First-principles data

LaAuAs in P63/mmc
functional: SevenNet-l3i5 (machine-learned potential)
remark: doubtful: it relaxed to a cell whose proportions differ from the given one's by over 8%
bulk modulus: 70 GPa

SiN2 in Pa-3, V substituting for Si, 1 in 16
functional: PBEsol+U
net spin moment of the cell: 0.999 μB
largest spin moment on one atom: 1.238 μB